Computed values

Q: What does GGA-PBEsol give for tetragonal GaYSi₂ (P4/mmm, #123) (remark: doubtful)?
A: The avg. Fermi velocity v_F is 7.371 10⁵ m/s.